Calculated properties

compound  space group  system  method  average displacement of first-nearest-neighbor atoms away from the defect site [Å]  largest displacement of a host atom [Å]
orthorhombic Ga3Al3PAs5  No. 25  neutral phosphorus-on-aluminum antisite defect (PAl) (site 1 of 2), calculated in a cell of 24 atoms  DFT (PBEsol)  0.038  0.058
orthorhombic PuCo2Si2  No. 69  neutral silicon vacancy defect (VSi), calculated in a cell of 30 atoms  DFT (PBEsol)  -0.060  0.108
tetragonal TiMnPd6  No. 123  neutral palladium vacancy defect (VPd) (next to 8 Pd and 4 Ti), calculated in a cell of 32 atoms  r2SCAN meta-GGA  -0.057  0.079
orthorhombic MnFePd2Ni4  No. 25  neutral nickel vacancy defect (VNi) (site 1 of 4), calculated in a cell of 32 atoms  r2SCAN meta-GGA  -0.016  0.120
tetragonal Sc2V2GeSi  No. 99  neutral scandium vacancy defect (Va(Sc)) (9-fold site), calculated in a cell of 24 atoms  r2SCAN meta-GGA  -0.015  0.054
monoclinic Sr6SeTe5  No. 12  neutral strontium vacancy defect (VSr) (site 1 of 2), calculated in a cell of 36 atoms  r2SCAN meta-GGA  0.073  0.214
trigonal Mg3Y3RhPd2  No. 157  neutral palladium vacancy defect (VPd), calculated in a cell of 27 atoms  r2SCAN meta-GGA  0.043  0.070
Ca2SnSe4  Cmmm  neutral Se vacancy (4-fold site), 28-atom cell  r2SCAN meta-GGA  0.147  0.475
trigonal Sn2PtS2Se4  No. 156  neutral selenium vacancy defect (VSe) (site 3 of 4), calculated in a cell of 63 atoms  r2SCAN+rVV10  -0.023  0.055
rhombohedral Hf3Ti2C2N3  No. 166  neutral titanium-on-hafnium antisite defect (TiHf) (next to 6 C), calculated in a cell of 40 atoms  r2SCAN meta-GGA  -0.041  0.041
rhombohedral Ca4Mg3  No. 148  neutral calcium-on-magnesium antisite defect (CaMg), calculated in a cell of 28 atoms  r2SCAN meta-GGA  0.047  0.199
orthorhombic UFeSi  No. 62  neutral iron vacancy defect (VFe), calculated in a cell of 24 atoms  DFT (PBEsol)  -0.023  0.278